Simulation summary

We ran DD-PBE0 on HSE06 geometries on the N(O) defect in monoclinic Ga2O3 (charge +2, spin 1/2, on the O site with 3 Ga at a mean 1.91 Å, about C1 symmetry, nucleus: O with 3 Ga at 1.82 to 1.94 Å, 2.84 Å from the atom with the most spin) and found that its isotropic part of the ¹⁷O hyperfine tensor is -6.23 MHz, its axial component of the ¹⁷O hyperfine tensor, (A∥ − A_iso)/2 is -3.34 MHz, its ¹⁷O NQCC is 6.62 MHz and its spin-up minus spin-down electron count in the atom's Voronoi cell is 0.017 electrons.
We ran B2GP-PLYP-D3(BJ)//ωB97X-D3(BJ) on gaseous Ir(CO)3(NO) (name: tricarbonyl(nitrosyl)iridium) (remark: not checked against measurements) and found that its IP_vert is 9.40 eV, its adiabatic ionisation potential (AIP) is 8.68 eV and its vertical electron affinity is 0.14 eV.
We ran transition-state theory on PBEsol on a single Ti adatom on Ti(0001) under 1.5% of biaxial compression (remark: not checked against measurements) and found that its Γ_hop per path in the easiest direction at 25 °C is 1.8e+10 s⁻¹.
We ran rev-vdW-DF2 on Ir(CH2CHCH2)(CO)3* dissociation to Ir(CH2CCH2)(CO)3* + H* on Si-terminated IrSi(011) (cell axes ordered b < a < c) and found that its C-H bond length in the transition state (breaking bond) is 1.75 Å, its ν_imag of the transition state (magnitude, slab frozen) is 628 cm⁻¹, its net adsorbate charge at the transition state from Bader analysis is -1.42 e and its ZPE(TS) − ZPE(reactant state) is -0.21 eV.
We ran HSE06 on r2SCAN+rVV10 geometries on Hf_Zr at the 180° domain wall on (010) in polar orthorhombic Hf0.5Zr0.5O2 (space group Pca2_1) (wall: locally Pbca with tetragonal pattern reversed and polar layers in register, cation order: alternating planes along c, charge: 0, defect position: (0.5, 0, 0.5) in nonpolar parent cell, wall area per defect: 53 Å², wall motion: O crosses cation plane) (remark: not checked against measurements) and found that its migration barrier for the domain-wall step through the defect, easier direction is 0.892 eV, its energy barrier for the domain wall to step through the defect in the harder direction is 0.896 eV, its highest overall energy barrier for domain-wall motion past the defect in the easier direction is 0.893 eV, its overall energy barrier for the domain wall to pass the defect, harder direction is 0.896 eV and its pristine-wall migration barrier for the same area of wall is 0.849 eV.
We ran r2SCAN+rVV10 on a cluster of 6 platinum atoms on a bare (10-10)-oriented wurtzite ZnO substrate (lowest-energy geometry found, no chemical reaction with the support) (remark: this method missed its lab check; rests on an intact structure that is metastable against reacting with the surface) and found that its average adatom–adatom binding energy per atom of the cluster, isolated-adatom reference (positive = attractive) is 1.50 eV, its energy to remove one atom from the cluster as an isolated adatom is 2.12 eV, its energy per atom relative to the bulk metal is 1.52 eV, its mean adsorption energy per atom relative to free atoms (positive = exothermic) is 4.59 eV, its E_4 + E_2 − E_N (adsorbed clusters, N the total number of atoms) is 2.81 eV and its E_3 + E_3 − E_N (adsorbed clusters, N the total number of atoms) is 2.54 eV.
When NCCN adsorbed on Rh(211) is calculated with RPBE//rev-vdW-DF2 (remark: the same calculation in rev-vdW-DF2 missed its lab check), the formation energy referenced to gas-phase NH3, CH4 and H2 is 5.64 eV.
When near-interfacial O_i defect in an a-Al2O3/a-InGaZn4O7 stack (depth of 5.4 Å in amorphous Al2O3 from interface 2, 1 O neighbor(s) in charge state +2, 4 Al neighbor(s) in charge state -2) is calculated with HISS (remark: one site in one model; a metastable level in HSE06; the same calculation in HSE06 missed its lab check), the +2/+1 trap level above the valence band edge of amorphous InGaZn4O7 is 1.37 eV.
We ran r2SCAN+rVV10 on a freestanding (001)-oriented monoclinic Hf0.5Zr0.5O2 (P21/c) thin film with a thickness of 6 cation layers (Hf/Zr alternating plane by plane, coverage of 1 added O (as peroxide) per 27 Å² on each face) (remark: not checked against measurements; the k-mesh can miss a band edge) and found that its ionization energy (IE) on the side with the higher vacuum energy is 7.12 eV, its ionization potential (IP) at the face with the lower vacuum level is 6.78 eV, its E_EA on the high-vacuum-level side of the film is 3.51 eV, its electron affinity (EA) on the lower-vacuum-level side is 3.17 eV and its calculated band-gap energy (counting any surface states) is 3.61 eV.
When one impact of a neutral 15 eV Ar atom on Si(100)-(2×1), with one Br on each dimer atom (incident along the normal, on a line that passes 0.93 Å from Br 2.1 Å above the top and 0.70 Å from Si at the top, slab at 0 K, depths below the host's highest atom, negative above it) is calculated with r2SCAN molecular dynamics (remark: one trajectory, not a mean), the total kinetic energy of the slab atoms after 1.3 fs is 0.00 eV, the total kinetic energy of the slab atoms after 8.9 fs is 0.00 eV, the total kinetic energy of the slab atoms after 16.6 fs is 0.01 eV, the total kinetic energy of the slab atoms after 24.8 fs is 0.21 eV, the total kinetic energy of the slab atoms after 33.1 fs is 2.55 eV and the total kinetic energy of the slab atoms after 37.8 fs is 5.06 eV.
We ran DFT-PBEsol on S substituting for Al at the Σ5 (310)[001] symmetric tilt grain boundary in CsCl-type RuAl (1.18 solute atoms per nm²) (remark: not checked against measurements) and found that its segregation energy relative to the equivalent site in bulk RuAl (negative if bound), most stable site is -0.83 eV.
When an interstitial K in PSG, P/Si = 0.125 (net charge +1, mean of the cells) is calculated with r2SCAN+rVV10 on r2SCAN geometries (remark: not checked against measurements; the glass is a bond-switching model), the migration energy barrier to a distance of 10 Å, referenced to the lowest site is 1.02 eV.
When an O atom (bonded to 2 In and 2 Zn at 2.00 to 2.15 Å) in a-InGaZnO4 model prepared by cooling at 3 K/ps (melt-quench model no. 5, without defects) is calculated with HSE06 on r2SCAN geometries (remark: such values missed their lab check; a learned potential made the glass), the ¹⁷O quadrupole coupling C_Q (eQV_zz/h) is -4.63 MHz.
We ran HSE06 ΔSCF on r2SCAN+rVV10 geometries on a Si atom (in SiH2; bonded to 2 H, and to 3 O of the surface) of reacted SiH2Cl2 (split into SiH2 (on O) and 2 × Cl (on Al)) on bare alpha-Al2O3 (0001) (surface coverage 0.73 nm⁻²) (remark: its lab check passed, but had no case like this; other products may be lower) and found that its Si 2p3/2 BE (vs. E_vac of the adsorbate-free surface, one-point calibration to experiment) is 106.61 eV.
When the aqueous equilibrium [Fe(NO3)(H2O)5]²⁺ + NO3⁻ ⇌ [Fe(NO3)2(H2O)4]⁺ + H2O (ligand, in any protonation state: nitrate) is calculated with LC-ωPBE-D3(BJ)/SMD//B3LYP-D4 with no outer waters (remark: the same calculation in ωB97M-V/SMD missed its lab check; the method's mean absolute error on like measurements is 8.8 log units), the binding constant expressed as log10 K at 25 °C is 1.9.
We ran rev-vdW-DF2//r2SCAN+rVV10 on the reaction InCl2* + F* + HCl(g) → InCl3* + HF(g) at a top In atom (originally bonded to 6 F) on InF3(01-12) slab (A = 1.17 nm² per surface cell) (remark: not checked against measurements; a state may be metastable) and found that its reaction energy of ligand uptake is 0.05 eV.